crystal	space group	system	theory	Hill-averaged shear modulus GH [GPa]	Hill-averaged Young's modulus [GPa]	C11 [GPa]	C12 [GPa]	C13 [GPa]	C33 [GPa]
CsK5As2	P3m1	on the lattice of CsK5P2	PET-OMAD-S (machine-learned potential)	8.21	21.19	29.50	13.89	7.40	35.19